Calculated properties

[GGA-PBEsol] Mg4CuGa [I422], -3% biaxial strain in the (100) plane (remark: without LO-TO splitting): highest zone-center phonon frequency = 277 cm-1
[PET-OMat-S (machine-learned potential)] ZnHg3TeSe3 [Cm, no. 8] (remark: without LO-TO splitting): highest zone-center phonon frequency = 186 cm-1